DFT results

compound & space group & system & functional & remark & result \\
\hline
monoclinic Ba2Cu4Zn5 & C2/m, monoclinic & - & BLYP & - & density of states within about 0.4 eV of the Fermi energy 0.444 states/eV per atom \\
Y5Ga3Ge & Cm & - & HSE06 & - & density of states within about 0.4 eV of the Fermi energy 0.541 states/eV per atom; excess enthalpy over a mechanical mixture of C2/m Y5Ga4 and C2/m Y5Ge4 -7.906 meV/atom \\
rhombohedral Sc4Au3In & R-3m, rhombohedral & - & r²SCAN & - & density of states within about 0.4 eV of the Fermi energy 0.721 states/eV per atom \\
triclinic In2Sb2Se3Te3 & P1, triclinic & sulfur substituting for tellurium (S_Te) (site 3 of 3), sublattice concentration 1/9 & LDA & doubtful: the cells may differ in a second way, such as a distortion that only some of them made, so their differences needn't come from the stated change & density of states within about 0.4 eV of the Fermi energy 0.181 states/eV per atom \\
tetragonal HfTiMo2W2O18 & I4mm, tetragonal & - & r²SCAN & doubtful: two programs disagree under PBEsol & density of states within about 0.4 eV of the Fermi energy 0.197 states/eV per atom \\
trigonal Co2AlSi2 & P-3m1, trigonal & arsenic substituting for aluminum (As_Al), sublattice concentration 1/6 & r2SCAN+SOC & - & density of states within about 0.4 eV of the Fermi energy 0.255 states/eV per atom \\
cubic WCr3 & Fm-3m, cubic & - & LAK & doubtful & density of states within about 0.4 eV of the Fermi energy 0.613 states/eV per atom \\
rhombohedral La6RhCo & R-3, rhombohedral & - & r2SCAN+rVV10 & - & density of states within about 0.4 eV of the Fermi energy 1.098 states/eV per atom \\
trigonal GeSi3C3Sn & P3m1, trigonal & phosphorus substituting for silicon (P_Si) (site 2 of 6), x_P = 16.7% & r²SCAN & - & density of states within about 0.4 eV of the Fermi energy 0.133 states/eV per atom \\
MnSn2 & I4/mcm & Ru substituting for Mn, 12.5% Ru & LDA & - & density of states within about 0.4 eV of the Fermi energy 0.622 states/eV per atom; spin polarization near the Fermi level -22.99 %; total magnetic moment per cell 14.56 μB; maximum site-projected spin moment 2.517 μB \\
tetragonal Mn3Fe3Co2Ni4 & P4mm, tetragonal & platinum substituting for cobalt (Pt_Co) (next to 4 Co, 4 Fe and 4 Mn), x_Pt = 25% & r²SCAN & - & density of states within about 0.4 eV of the Fermi energy 0.767 states/eV per atom; spin polarization near the Fermi level -21.12 %; total magnetic moment per cell 46.77 μB; maximum site-projected spin moment 3.423 μB \\
monoclinic Sc4SbS2 & P21/m, monoclinic & neutral vacant scandium site (Va_Sc) (4-fold site), 28-atom supercell & HSE06 & - & density of states within about 0.4 eV of the Fermi energy 0.410 states/eV per atom \\
MgSc3Ir2 & P4/mmm & Ca substituting for Mg, 1 in 4 & PBEsol & - & density of states within about 0.4 eV of the Fermi energy 0.669 states/eV per atom \\
tetragonal NbCu2Zn3 & P4/mmm, tetragonal & lithium substituting for zinc (Li_Zn) (14-fold site), sublattice concentration 1/12 & HSE06 & - & density of states within about 0.4 eV of the Fermi energy 0.292 states/eV per atom \\
orthorhombic PuBr3 & Cmcm, orthorhombic & - & r2SCAN+D3(BJ) & doubtful & density of states within about 0.4 eV of the Fermi energy 0.579 states/eV per atom; spin polarization near the Fermi level 100 % \\
monoclinic SnGe2Si2C & Cm, monoclinic & - & HSE06 & - & density of states within about 0.4 eV of the Fermi energy 0.107 states/eV per atom \\